First-principles data

barium strontium copper arsenide BaSr2Cu3As3 (space group R32) by rev-vdW-DF2 (remark: doubtful: it includes the strain energy of another functional's geometry) → formation energy per atom -0.8 eV per atom
Sr4Pd8BiSb3 (space group Fmm2) by vdW-DF-C09 (remark: doubtful: it includes the strain energy of another functional's geometry) → formation energy per atom -0.7 eV per atom